Relaxed structures from a DFT study of the aqueous cleavage of the Ga-O bond of Ga(OH)2(H2O)-OGa(OH)2(H2O) (a cluster model of Ga2O3) by HF2⁻; 3 further explicit waters

They can include metastable forms and fragments. Learned potentials proposed many of the starting structures.

An intermediate (2 F, 2 Ga, 15 H and 10 O atoms, charge -1, singlet), relaxed in B3LYP-D4 in a continuum of water:
29
pbc="F F F"
O -3.133 -0.833 0.891
Ga 0.489 -0.652 1.863
O -0.443 0.566 2.922
O 2.034 -1.221 2.677
O 0.848 0.414 0.327
Ga -0.31 1.632 -0.578
O -0.284 0.537 -2.26
O 0.327 3.196 -1.311
O -0.757 -2.006 -1.516
F 1.909 0.46 -3.365
F -2.136 1.325 -0.455
O -0.458 2.585 1.278
O 2.724 -0.625 -1.212
O -0.623 -1.983 1.192
H -2.293 -1.317 1.057
H -0.006 0.721 3.772
H 2.392 -2.012 2.247
H -2.836 -0.038 0.402
H 0.631 0.525 -2.749
H 0.473 3.096 -2.263
H -1.66 -2.288 -1.728
H -0.489 -0.412 -2.033
H 1.536 -0.008 -0.274
H -0.703 -2.041 -0.525
H -0.501 1.894 2.019
H -1.257 3.129 1.361
H 2.613 -1.583 -1.303
H -0.553 -2.823 1.67
H 2.466 -0.239 -2.106

The products' complex (2 F, 2 Ga, 15 H and 10 O atoms, charge -1, singlet), relaxed in B3LYP-D4 in a continuum of water:
29
pbc="F F F"
O 1.028 -1.352 -2.551
Ga 1.315 -1.522 -0.721
O 2.634 -2.653 -0.132
O 1.825 0.288 -0.21
O -0.269 -1.932 0.118
Ga -1.732 1.196 -1.26
O -2.269 -0.595 -1.188
O -0.51 0.724 -2.916
O 2.242 0.258 2.41
F -2.872 1.724 0.208
F -2.595 2.333 -2.433
O -1.276 1.772 2.36
O -0.244 -0.827 2.524
O -0.165 1.832 -0.44
H 1.856 -1.241 -3.044
H 3.49 -2.454 -0.539
H 2.06 0.34 0.765
H 1.353 -0.139 2.597
H -3.019 -0.669 -0.579
H -1.035 0.57 -3.716
H 0.086 -0.088 -2.809
H 2.221 1.137 2.818
H -0.969 0.844 2.449
H -1.977 1.737 1.67
H -1.02 -1.49 -0.355
H -0.287 -1.291 1.632
H -0.535 -1.473 3.184
H 1.02 0.939 -0.339
H -0.356 2.034 0.494

The reactants' complex (2 F, 2 Ga, 15 H and 10 O atoms, charge -1, singlet), relaxed in B3LYP-D4 in a continuum of water:
29
pbc="F F F"
O -2.331 -2.268 0.041
Ga -0.788 -1.511 0.729
O -0.48 -1.815 2.505
O 0.535 -2.021 -0.494
O -0.926 0.398 0.415
Ga -0.309 1.177 -1.206
O -0.218 -0.405 -2.316
O -1.59 2.323 -1.817
O 1.445 1.695 -1.017
F 1.273 3.449 1.177
F -0.049 1.929 2.325
O 1.72 -0.046 2.887
O 2.667 -0.364 0.266
O -2.639 -1.366 -2.469
H -3.101 -2.133 0.613
H 0.303 -1.285 2.771
H 1.393 -1.628 -0.223
H 0.179 -1.14 -1.706
H -1.151 -0.75 -2.518
H -1.238 2.938 -2.478
H -0.644 0.954 1.197
H 1.502 2.409 -0.351
H 0.67 2.78 1.709
H 2.13 -0.171 2.001
H 1.111 0.715 2.758
H 2.299 0.414 -0.235
H 3.609 -0.405 0.046
H -2.76 -2.123 -3.063
H -2.61 -1.75 -1.546

The reactants' complex (2 F, 2 Ga, 15 H and 10 O atoms, charge -1, singlet), relaxed in B3LYP-D4 in a continuum of water:
29
pbc="F F F"
O -1.631 -1.308 1.313
Ga 0.195 -1.266 0.96
O 1.385 -2.613 1.372
O -0.145 -2.062 -0.887
O 0.872 0.32 0.096
Ga 0.369 1.09 -1.611
O -1.104 0.073 -2.1
O 0.157 2.889 -1.324
O 1.691 0.628 -2.824
F -1.521 2.884 0.915
F -0.484 2.104 2.795
O 0.618 -0.223 2.763
O 2.138 -1.991 -2.286
O -2.9 0.696 -0.045
H -2.473 -0.036 0.47
H 1.827 -2.452 2.218
H 0.715 -2.168 -1.388
H -1.852 0.316 -1.507
H -0.641 -1.37 -1.426
H -0.425 3.008 -0.547
H 1.283 0.959 0.697
H 2.486 1.174 -2.732
H -1 2.494 1.846
H 0.366 -0.704 3.567
H 0.166 0.67 2.811
H 2.135 -2.498 -3.112
H 2.045 -1.037 -2.559
H -1.805 -1.086 2.239
H -2.466 1.509 0.289
